Simulation summary

Q: What does GFN1-xTB (tight binding) give for silver-site zinc (next to 3 Br and 3 Cl) in Ag3ClBr2 in #164 (substituted fraction x = 1/12)?
A: The calculated largest energy gap near the Fermi level is 1.175 eV and the calculated gap between the highest occupied and lowest unoccupied levels is 0.000 eV.

Q: What does DFT-PBE give for a neutral vacancy on the tellurium sublattice in ordered ZnTe0.25Se0.75 in #215 (32-atom simulation cell, with respect to the elemental phases)?
A: The defect formation energy is 2.9 eV.